First-principles data

We ran MACE-MPA-0 (machine-learned potential) on rhombohedral Ir-Cu compound Ir3Cu2 in R-3m and found that its bulk modulus is 271 GPa.

We ran MACE-MPA-0 (machine-learned potential) on tetragonal Th2NBiO in I-4m2 and found that its bulk modulus is 91 GPa.

When triclinic LiCuHPS4 in P1 is calculated with SG4, the bulk modulus is 30 GPa.

We ran MACE-MPA-0 (machine-learned potential) on Ti2TaMo2 in R-3m and found that its bulk modulus is 190 GPa.

We ran r2SCAN on tetragonal Ti-Co-Cu compound Ti2Co2Cu in P4/mbm and found that its bulk modulus is 173 GPa.

When cubic Si4Sn3Ge in P-43m is calculated with PET-OMat-S (machine-learned potential), the bulk modulus is 56 GPa.

When rhombohedral Ca-Ag-Zn compound Ca3Ag2Zn7 in R-3m is calculated with PBEsol, the bulk modulus is 65 GPa.

We ran bond-order (force field) on monoclinic cadmium zinc telluride CdZn4Te5 in Cm and found that its bulk modulus is 51 GPa.